EAM (force field) predicts that the (001) B33 NiZr surface (Cmcm, #63) (12.2 Å thin film) has a surface formation energy of 2.03 J m⁻².
MACE-MPA-0 (machine-learned potential) gives the (110) surface of FeCu (P4/mmm) (3.5 Å film) a surface formation energy of 1.74 J m⁻².
DFT (PBEsol) gives the (11-20) surface of VNbN2 (P3m1) (6.2 Å film) (remark: doubtful: it includes the strain energy of another functional's geometry) a surface formation energy of 1.61 J m⁻².
PET-OMat-S (machine-learned potential) predicts that the (001) surface plane of stolzite (O₄PbW) (6.1 Å thin film) has a surface formation energy of 0.20 J m⁻².
DFT (PBEsol) gives the (100) surface of MnP-type PdSi (Pnma) (5.5 Å film) a surface formation energy of 1.78 J m⁻².
MACE-MPA-0 (machine-learned potential) gives the (11-20) surface of ZrTiNbN3 (P3m1) (7.7 Å film) a surface formation energy of 2.09 J m⁻².
PET-OMat-S (machine-learned potential) predicts that the (100) monoclinic PtSnTe₄ surface (C2/m, #12) (5.5 Å thin film) has a surface formation energy of -0.01 J m⁻².
DFT-LDA gives the (100) orthorhombic B₄Cr₃ surface (Immm, #71) (5.8 Å thin film) (remark: doubtful: it includes the strain energy of another functional's geometry) a surface formation energy of 4.26 J m⁻².
Experimentally, O2Zr (monoclinic, P21/c) has a mean surface energy of 2.9 J/m² (surface enthalpy, hydrated surface, averaged over facets, calorimetry on nanoparticles). DFT (PBE) gives the (100) ferroelectric orthorhombic O₂Zr surface (8.0 Å thin film) a surface formation energy of 1.08 J m⁻².
PET-OMat-S (machine-learned potential) predicts that the (110) cubic HgTe surface (F4̄3m, #216) (4.6 Å thin film) has a surface formation energy of 0.07 J m⁻².
As measured, Al2O3 (phase not stated) has a mean surface energy of 0.905 J/m² (polycrystal). PBE+D3(BJ) gives the (100) θ-Al₂O₃ surface (C2/m, #12) (22.7 Å thin film) (remark: doubtful: it includes the strain energy of another functional's geometry) a surface formation energy of 0.92 J m⁻².
DFT (PBE) predicts that the (100) monoclinic CoNiRu surface (P2₁/m, #11) (8.7 Å thin film) (remark: doubtful: it includes the strain energy of another functional's geometry) has a surface formation energy of 2.59 J m⁻².
DFT (PBEsol) predicts that the (010) monoclinic PdPtSi₂ surface (P2₁/m, #11) (5.3 Å thin film) has a surface formation energy of 1.66 J m⁻².
In experiments on Pt (Fm-3m), the mean surface energy is 2.28 J/m² (at the melting point). DFT (PBE) gives the (111) fcc Pt surface (6.9 Å thin film) a surface formation energy of 1.54 J m⁻².
DFT-LDA gives the (11-20) surface of Hg2AsI (R3m) (4.4 Å film) a surface formation energy of 0.16 J m⁻².
PET-OMat-S (machine-learned potential) predicts that the (110) B2 CoFe surface (16.1 Å thin film) has a surface formation energy of 2.31 J m⁻².